GGA-PBE run on lithium hexafluorophosphate (LiPF6) [R-3], +2% equibiaxial strain in (0001) (remark: without LO-TO splitting) finished: ω_max(Γ) = 769 1/cm
WC run on MgZnSeTe [Pmm2], biaxially strained by +1.5% in the (001) plane, cell otherwise fixed (remark: without LO-TO splitting) finished: ω_max(Γ) = 276 1/cm
PET-MAD-S 1.6+D3(BJ) (machine-learned potential) run on MgZnO2 [P-4m2], +1.2% equibiaxial strain in (100) (remark: without LO-TO splitting) finished: ω_max(Γ) = 541 1/cm
GGA-PBEsol run on TaNbCo6 [P4/mmm] (remark: without LO-TO splitting) finished: ω_max(Γ) = 269 1/cm